With PBE, we obtain for beta-quartz SiO2 an energy per atom referenced to the P21 structure of 9.47 meV per atom.
With PBE, we obtain for HfZrO4 in I4_1/a an energy per atom referenced to the P21 structure of 45.91 meV per atom.